Calculated properties

Task: estimate the r2SCAN result for a Si₂Ge≡Si• defect at a HfO2/SiO2 dielectric on Si0.75Ge0.25(001) pseudomorphic to Si (0.4 Å into the Si0.75Ge0.25 from interface 1, the upper (001) face of Si0.75Ge0.25 against SiO2, total charge +1, reaction: Si-H → bare Si + H in a nearby bond) (remark: one path at one site in one model; the products have a lower arrangement; the same calculation in HSE06 missed its lab check).
Answer: energy of the final state relative to the neutral passivated site alone and a hole at the valence edge of Si0.75Ge0.25 2.09 eV